First-principles data

ZrN (zirconium mononitride) (space group Fm-3m), O bound to the Zr vacancy, O coordinated by 3 Zr and 4 N, vacancy formation energy included, O referenced to O2 gas and removed Zr to elemental Zr
functional: r²SCAN+rVV10 on rescaled r²SCAN geometries
remark: not checked against measurements; a site further from the vacancy may bind it more
solution energy (without zero-point energy): 1.77 eV
solution energy (with zero-point energy from r2SCAN): 1.82 eV

TiSi (titanium monosilicide) (space group Pnma), Cd dopant on a Si site
functional: RPBE on r²SCAN geometries
remark: not checked against measurements
solution energy (against bulk Cd and bulk Si): 2.62 eV

Pt (platinum) (space group Fm-3m), bound vacancy–bromine pair, Br coordination: 12 Pt, incl. E_f(vacancy), Br source: HBr, H2 released
functional: DFT (r2SCAN)
remark: not checked against measurements; run without spin, though r2SCAN would give the crystal moments
solution energy (without zero-point energy): 3.39 eV
solution energy (with zero-point energy): 3.39 eV

Nb2N (diniobium nitride) (space group P-31m), Y dopant on a Nb site, rich limits from the elemental reference phases or the onset of spontaneous vacancy formation, neglecting secondary compound phases
functional: RPBE on r²SCAN geometries
remark: not checked against measurements
solution energy (Nb-rich, Y from bulk Y): 0.55 eV
solution energy (N-rich, Y from bulk Y): -0.67 eV

Ti2AlN (space group P63/mmc), O bound to the Ti vacancy, O adjacent to 3 Al and 1 Ti, including the cost of creating the vacancy, H2O as O source with H2 as by-product, elemental reservoir for the removed Ti
functional: PBEsol on rescaled r²SCAN geometries
remark: not checked against measurements
solution energy (without zero-point energy): 2.71 eV
solution energy (with zero-point energy from r2SCAN): 2.50 eV

MoSi2 (molybdenum disilicide) (space group I4/mmm), B interstitial, B in its ground-state site, adjacent to 4 Si and 4 Mo, alpha-rhombohedral boron as the reference state
functional: RPBE on rescaled r²SCAN geometries
remark: not checked against measurements
solution energy (without zero-point energy): 2.05 eV

Ni (nickel) (space group Fm-3m), I interstitial, ferromagnetic, most stable site, I takes a site of Ni and pushes that atom out, I next to 12 Ni, host Ni displaced off the lattice sites, I taken from HI with release of H2
functional: RPBE
remark: not checked against measurements; the lowest interstitial has a host atom off its site, which may take a high barrier to reach; in the undisturbed crystal it would dissolve less, bind to vacancies more strongly and perhaps move faster; the small cell strains the interstitial, raising its energy
solution energy (without zero-point energy): 6.82 eV
solution energy (with zero-point energy): 6.84 eV

Ni3Si (trinickel silicide) (space group Pm-3m), Pd dopant on a Ni site, rich limits from the elemental reference phases or the onset of spontaneous vacancy formation, neglecting secondary compound phases
functional: RPBE on r²SCAN geometries
remark: not checked against measurements
solution energy (Ni-rich, Pd from bulk Pd): 0.39 eV
solution energy (Si-rich, Pd from bulk Pd): -0.18 eV

PtAl2 (space group Fm-3m), La on Al's site, rich limits set by the pure elements or spontaneous vacancies, ignoring other compounds
functional: PBEsol on r²SCAN geometries
remark: not checked against measurements; may not be converged with the cell's size
solution energy (Pt-rich, La from bulk La): 0.14 eV
solution energy (Al-rich, La from bulk La): 1.44 eV

TiN (titanium mononitride) (space group Fm-3m), Bi dopant on a N site, rich limits from the elemental reference phases or the onset of spontaneous vacancy formation, neglecting secondary compound phases
functional: optB86b-vdW on r²SCAN geometries
remark: not checked against measurements
solution energy (Ti-rich, Bi from bulk Bi): 9.81 eV
solution energy (N-rich, Bi from bulk Bi): 12.33 eV

NiAl (nickel monoaluminide) (space group Pm-3m), Be dopant on a Ni site, rich limits from the elemental reference phases or the onset of spontaneous vacancy formation, neglecting secondary compound phases
functional: RPBE on r²SCAN geometries
remark: not checked against measurements
solution energy (Ni-rich, Be from bulk Be): 1.34 eV
solution energy (Al-rich, Be from bulk Be): 0.30 eV

Mo3Si (trimolybdenum silicide) (space group Pm-3n), N bound to the Mo vacancy, N adjacent to 1 Si and 3 Mo, including the cost of creating the vacancy, NH3 as N source with H2 as by-product, elemental reservoir for the removed Mo
functional: DFT (r2SCAN)
remark: not checked against measurements
solution energy (without zero-point energy): 3.84 eV
solution energy (with zero-point energy): 3.39 eV

TiAl3 (titanium trialuminide) (space group I4/mmm), Br bound to the Al vacancy, lowest-energy Al site, Br coordinated by 4 Ti and 8 Al, vacancy formation energy included, Br referenced to Br2 gas and Al to the pure element
functional: r²SCAN+rVV10 on rescaled r²SCAN geometries
remark: not checked against measurements
solution energy (without zero-point energy): 1.77 eV
solution energy (with zero-point energy from r2SCAN): 1.79 eV

NbB2 (niobium diboride) (space group P6/mmm), W dopant on a Nb site
functional: RPBE on r²SCAN geometries
remark: not checked against measurements
solution energy (against bulk W and bulk Nb): 1.93 eV

OsAl (space group Pm-3m), Ir on Al's site
functional: RPBE on r²SCAN geometries
remark: not checked against measurements
solution energy (against bulk Ir and bulk Al): 1.97 eV

Ru2Al3 (space group I4/mmm), Re on Ru's site, rich limits set by the pure elements or spontaneous vacancies, ignoring other compounds
functional: DFT (r2SCAN)
remark: not checked against measurements
solution energy (Ru-rich, Re from bulk Re): 1.85 eV
solution energy (Al-rich, Re from bulk Re): -0.07 eV

Ta (tantalum metal) (space group P42/mnm), H interstitial, ground-state site, H source gas: H2
functional: r²SCAN+rVV10 on rescaled r²SCAN geometries
solution energy (without zero-point energy): -0.68 eV
solution energy (with zero-point energy from r2SCAN): -0.59 eV

Mo3Al (space group Pm-3n), Li on Mo's site
functional: optB86b-vdW on r²SCAN geometries
remark: not checked against measurements
solution energy (against bulk Li and bulk Mo): 1.75 eV

NiSi2 (nickel disilicide) (space group Fm-3m), Sn dopant on a Ni site, rich limits from the elemental reference phases or the onset of spontaneous vacancy formation, neglecting secondary compound phases
functional: RPBE on r²SCAN geometries
remark: not checked against measurements
solution energy (Ni-rich, Sn from bulk Sn): 4.80 eV
solution energy (Si-rich, Sn from bulk Sn): 3.86 eV

MoN (molybdenum mononitride) (space group Pnma), Ar bound to the Mo vacancy, Ar coordinated by 6 N and 8 Mo, vacancy formation energy included, Ar referenced to Ar gas and removed Mo to elemental Mo
functional: DFT (r2SCAN)
remark: not checked against measurements; the defect's cell may have distorted, which slightly raises its energy
solution energy (without zero-point energy): 8.27 eV
solution energy (with zero-point energy): 8.33 eV

Ti2N (dititanium nitride) (space group P42/mnm), Nb dopant on a Ti site
functional: RPBE on r²SCAN geometries
remark: not checked against measurements
solution energy (against bulk Nb and bulk Ti): 0.62 eV

NiSi (space group Pnma), interstitial I, most stable site, I takes a site of Si and pushes that atom out, I next to 5 Ni and 3 Si, one Si atom moved from its own site to a site of Ni, host Ni displaced off the lattice sites, I taken from I2 gas
functional: DFT (r2SCAN)
remark: not checked against measurements; the lowest interstitial has a host atom off its site, which may take a high barrier to reach; the small cell strains the interstitial, raising its energy
solution energy (without zero-point energy): 6.89 eV
solution energy (with zero-point energy): 6.91 eV

NbAl3 (space group I4/mmm), La on Al's site, the lowest of the inequivalent sites
functional: DFT (r2SCAN)
remark: not checked against measurements
solution energy (against bulk La and bulk Al): 3.45 eV

an extra Co atom in amorphous La2O3, charge +2, Fermi level at mid-gap, mean over cells' lowest sites
functional: HSE06 on r²SCAN geometries
remark: not checked against measurements; a learned potential made the glass; the glass settled further in some cells
solution energy (against a free Co atom): -3.98 eV